First-principles data

Compound  Symmetry  Theory  Mass density [g/cc]  Energy relative to competing phases [meV/atom]  Cohesive energy (E_coh) [eV/atom]
zinc azide (Zn(N3)2)  P21/c, #14  r2SCAN+rVV10  2.66  405  4.00